Computed values

YSc<sub>4</sub>GaN<sub>6</sub> [P-3m1] by SCAN (remark: doubtful: it includes the strain energy of another functional's geometry) → formation energy per atom -1.8 eV per atom
SrBeSbH [P3m1] by AM05 → formation energy per atom -0.6 eV per atom
Rb<sub>3</sub>LuBr<sub>4</sub>Cl<sub>2</sub> [P-1] by HSE06 → formation energy per atom -2.1 eV per atom
W<sub>3</sub>Mo [Ama2] by rMS-RPBEl (remark: doubtful: it includes the strain energy of another functional's geometry) → formation energy per atom 0.1 eV per atom
GeGaAsTe [P3m1] by PET-OMAD-S+D3(BJ) (machine-learned potential) (remark: doubtful: it relaxed to a cell whose proportions differ from the given one's by over 8%) → formation energy per atom -0.1 eV per atom
YInGa<sub>2</sub>N<sub>4</sub> [I-4] by optB88-vdW → formation energy per atom -0.7 eV per atom
TaNbRu<sub>2</sub> [Imma] by LDA (remark: doubtful: it includes the strain energy of another functional's geometry) → formation energy per atom -0.2 eV per atom
Cd5ZnTe4Se2 [Cm] by PBEsol → formation energy per atom -0.4 eV per atom
Sc3Rh2In3 [P-62m] by PBEsol → formation energy per atom -0.7 eV per atom
Cu<sub>2</sub>MnZrSe<sub>4</sub> [Fmm2] by HSE06 → formation energy per atom -0.9 eV per atom
In<sub>3</sub>GaP<sub>2</sub>Sb<sub>2</sub> [R3m] by PBEsol → formation energy per atom -0.1 eV per atom
Ti<sub>2</sub>NbAl<sub>5</sub> [I4/mmm] by HSE06 (remark: doubtful: it includes the strain energy of another functional's geometry) → formation energy per atom -0.5 eV per atom
Sr<sub>4</sub>BaTe<sub>5</sub> [I4/mmm] by rSCAN (remark: doubtful: it includes the strain energy of another functional's geometry) → formation energy per atom -2.0 eV per atom
CaMg<sub>2</sub>SeS<sub>2</sub> [Immm] by PBEsol → formation energy per atom -1.6 eV per atom
ScNi<sub>2</sub>P<sub>2</sub> [P-3m1] by PET-OMat-S (machine-learned potential) → formation energy per atom -0.9 eV per atom
Li<sub>2</sub>IrSb [F-43m] by SCAN → formation energy per atom -0.5 eV per atom